Computed values

r2SCAN-L run on Al1 C2 Mo2 V1 (P6₃/mmc) finished: DOS near EF (about ±0.4 eV) = 0.652 states/eV per atom
rVV10 run on Hf1 Mo1 S4 (C2/c) finished: DOS near EF (about ±0.4 eV) = 0.510 states/eV per atom
vdW-DF2 run on Bi1 K2 Pb1 Sb1 (Ima2) finished: DOS near EF (about ±0.4 eV) = 0.781 states/eV per atom, mixing energy relative to K₂PbSb₂ and K₂PbBi₂ in the Ibam structure = 0.755 meV per atom
DFT-HSE06 run on SrZnInCd2 (C2) finished: DOS near EF (about ±0.4 eV) = 0.413 states/eV per atom, frequency of the highest optical mode at Γ in the computed cell = 178.9 cm⁻¹